With MACE-MPA-0+D3(BJ) (machine-learned potential), we obtain for In3Ga3As2Sb4 (Cm, No. 8) a shear modulus (Hill average) of 21.23 GPa and a Young's modulus (Hill average) of 55.89 GPa.

With PET-OMat-S (machine-learned potential), we obtain for Cu2InAl3 (Fmm2, No. 42) a shear modulus (Hill average) of 21.42 GPa and a Young's modulus (Hill average) of 59.15 GPa.

With GFN1-xTB (tight binding), we obtain for lonsdaleite (C) (P63/mmc) a shear modulus (Hill average) of 513.4 GPa, a Young's modulus (Hill average) of 1164 GPa, an elastic constant C11 of 1258 GPa, an elastic constant C12 of 215.2 GPa, an elastic constant C13 of 94.82 GPa and an elastic constant C33 of 1437 GPa. In the lab, C (diamond, Fd-3m) shows a shear modulus of 535 GPa and a Young's modulus of 1100 GPa (bulk).

Calculations on K5Sr2As3 (I4/mmm, No. 139) with PET-OMat-S+D3(BJ) (machine-learned potential) yield a shear modulus (Hill average) of 11.79 GPa, a Young's modulus (Hill average) of 29.47 GPa, an elastic constant C11 of 35.25 GPa, an elastic constant C12 of 15.68 GPa, an elastic constant C13 of 11.03 GPa and an elastic constant C33 of 31.38 GPa.

With PET-OMat-S (machine-learned potential), we obtain for In2GaAl3Sb2As4 (Cm, No. 8) a shear modulus (Hill average) of 30.13 GPa, a Young's modulus (Hill average) of 75.97 GPa, a highest zone-centre vibration of the computed cell of 336.0 cm⁻¹, an energy of mixing from In2GaAl3Sb6 and In2GaAl3As6 in the Cm structure of 8.492 meV/atom, a Poisson's ratio (Hill average) of 0.261 and a Vickers hardness (empirical estimate) of 4.550 GPa.

With MACE-MPA-0+D3(BJ) (machine-learned potential), we obtain for Mg3Cd3SeTe5 (Cm) a shear modulus (Hill average) of 11.47 GPa, a Young's modulus (Hill average) of 31.34 GPa, a highest zone-centre vibration of the computed cell of 265.1 cm⁻¹ and an energy of mixing from Cd6SeTe5 and Mg6SeTe5 in the Cm structure of 8.967 meV/atom.

Calculations on RuCoGeSi (P21, No. 4) with SevenNet-l3i5 (machine-learned potential) yield a shear modulus (Hill average) of 50.28 GPa, a Young's modulus (Hill average) of 138.6 GPa, a Poisson's ratio (Hill average) of 0.378, a longitudinal speed of sound in a polycrystal of 5.550 km/s, a transverse speed of sound in a polycrystal of 2.455 km/s and an elastic Debye temperature of 351.1 K.

Calculations on Mo2WO9 (Cmmm, No. 65) with PET-OMAD-S (machine-learned potential) yield a shear modulus (Hill average) of 105.2 GPa, a Young's modulus (Hill average) of 261.4 GPa, a highest zone-centre vibration of the computed cell of 928.5 cm⁻¹, a Poisson's ratio (Hill average) of 0.243, a longitudinal speed of sound in a polycrystal of 8.024 km/s and a transverse speed of sound in a polycrystal of 4.678 km/s.

With GFN1-xTB (tight binding), we obtain for SnPbSi4Ge6 (P1) a shear modulus (Hill average) of 32.18 GPa, a Young's modulus (Hill average) of 83.69 GPa and a highest zone-centre vibration of the computed cell of 399.2 cm⁻¹.

With PET-OMat-S (machine-learned potential), we obtain for In4AlP3As2 (R3m, No. 160) a shear modulus (Hill average) of 29.83 GPa, a Young's modulus (Hill average) of 76.17 GPa, an elastic constant C11 of 101.7 GPa, an elastic constant C12 of 36.66 GPa, an elastic constant C13 of 30.80 GPa and an elastic constant C33 of 112.4 GPa.

With PET-OMat-S+D3(BJ) (machine-learned potential), we obtain for GaAl2PSb2 (P3m1, No. 156) a shear modulus (Hill average) of 31.48 GPa, a Young's modulus (Hill average) of 80.32 GPa, an elastic constant C11 of 106.9 GPa, an elastic constant C12 of 39.31 GPa, an elastic constant C13 of 31.06 GPa and an elastic constant C33 of 121.0 GPa.

Calculations on MgZnSnO4 (Imma, No. 74) with MACE-MPA-0 (machine-learned potential) yield a shear modulus (Hill average) of 58.75 GPa, a Young's modulus (Hill average) of 156.0 GPa, a highest zone-centre vibration of the computed cell of 649.9 cm⁻¹, a Poisson's ratio (Hill average) of 0.328, a longitudinal speed of sound in a polycrystal of 6.469 km/s and a transverse speed of sound in a polycrystal of 3.275 km/s.

With PET-OMat-S (machine-learned potential), we obtain for Hf2ZrNi3Al3 (Amm2, No. 38) a shear modulus (Hill average) of 60.37 GPa, a Young's modulus (Hill average) of 157.8 GPa, a highest zone-centre vibration of the computed cell of 330.4 cm⁻¹ and an energy of mixing from ZrNiAl and HfNiAl in the P-62m structure of -0.120 meV/atom.

Calculations on rhombohedral bismuth triselenide with PBE+D3(BJ) yield a shear modulus (Hill average) of 24.38 GPa, a Young's modulus (Hill average) of 60.82 GPa, an elastic constant C11 of 88.02 GPa, an elastic constant C12 of 24.49 GPa, an elastic constant C13 of 26.19 GPa and an elastic constant C33 of 46.71 GPa. As measured, Bi2Se3 (R-3m) has a Young's modulus of 58.6 GPa (film, polycrystalline, (00l)-textured, nanoindentation).

With rigid-ion Morse (force field), we obtain for MgZnSn2O6 (R3) a shear modulus (Hill average) of 64.37 GPa, a Young's modulus (Hill average) of 168.8 GPa, an elastic constant C11 of 288.2 GPa, an elastic constant C12 of 115.1 GPa, an elastic constant C13 of 81.46 GPa and an elastic constant C33 of 228.0 GPa.

Calculations on Sc6Al3GaN10 (Amm2, No. 38) with PET-OMAD-S (machine-learned potential) yield a shear modulus (Hill average) of 161.8 GPa, a Young's modulus (Hill average) of 386.6 GPa, a highest zone-centre vibration of the computed cell of 759.3 cm⁻¹, an energy of mixing from Sc3Ga2N5 and Sc3Al2N5 in the I4/mmm structure of 1.175 meV/atom, a Poisson's ratio (Hill average) of 0.195 and a longitudinal speed of sound in a polycrystal of 9.706 km/s.

Calculations on Ga2SbP (P-4m2, No. 115) with PBEsol yield a shear modulus (Hill average) of 38.56 GPa, a Young's modulus (Hill average) of 96.47 GPa, an energy of mixing from GaSb and GaP in the F-43m structure of 72.14 meV/atom, a Poisson's ratio (Hill average) of 0.251, a longitudinal speed of sound in a polycrystal of 4.796 km/s and a transverse speed of sound in a polycrystal of 2.766 km/s.

Calculations on IrCoNiCu (Pmm2, No. 25) with PET-OMat-S (machine-learned potential) yield a shear modulus (Hill average) of 97.15 GPa, a Young's modulus (Hill average) of 248.7 GPa, a Poisson's ratio (Hill average) of 0.280, a longitudinal speed of sound in a polycrystal of 4.968 km/s, a transverse speed of sound in a polycrystal of 2.746 km/s and an elastic Debye temperature of 397.5 K.

Calculations on Rb3TaO8 (I-42m) with LDA yield a shear modulus (Hill average) of 18.26 GPa, a Young's modulus (Hill average) of 48.05 GPa, an elastic constant C11 of 96.15 GPa, an elastic constant C12 of 35.23 GPa, an elastic constant C13 of 19.75 GPa and an elastic constant C33 of 62.73 GPa.

With SevenNet-0 (machine-learned potential), we obtain for In3Ga3As2PSb3 (Pm) a shear modulus (Hill average) of 16.11 GPa, a Young's modulus (Hill average) of 42.85 GPa, a highest zone-centre vibration of the computed cell of 285.2 cm⁻¹ and an energy of mixing from InGaAsSb and InGaPSb in the Pm structure of 3.053 meV/atom.

With LDA, we obtain for Ga4AlSb5 (Imm2, No. 44) a shear modulus (Hill average) of 34.11 GPa, a Young's modulus (Hill average) of 85.10 GPa, a Poisson's ratio (Hill average) of 0.247, a Vickers hardness (empirical estimate) of 5.151 GPa and a longitudinal speed of sound in a polycrystal of 4.321 km/s.

With MACE-MPA-0 (machine-learned potential), we obtain for Pb6S5Se (C2/m) a shear modulus (Hill average) of 24.13 GPa, a Young's modulus (Hill average) of 62.15 GPa, a Poisson's ratio (Hill average) of 0.288, a longitudinal speed of sound in a polycrystal of 3.310 km/s, a transverse speed of sound in a polycrystal of 1.807 km/s and an elastic Debye temperature of 198.2 K.

With PET-OMat-S (machine-learned potential), we obtain for MgLuYAl (F-43m, No. 216) a shear modulus (Hill average) of 34.01 GPa, a Young's modulus (Hill average) of 84.33 GPa, an elastic constant C11 of 73.12 GPa, an elastic constant C12 of 44.49 GPa, an elastic constant C44 of 59.91 GPa and a Poisson's ratio (Hill average) of 0.240.

Calculations on FeNi4 (Immm) with MEAM (force field) yield a shear modulus (Hill average) of 84.11 GPa and a Young's modulus (Hill average) of 218.5 GPa.